La2NiO4 (Fmmm): theory against experiment

Density: calculated: DFT (PBEsol) 7.322 g/cm³; DFT (PBE) 7.01 g/cm³; r2SCAN meta-GGA 7.098 g/cm³ | expt.: 7.02 g/cm³ (powder, 298 K, from literature cell parameters, X-ray density)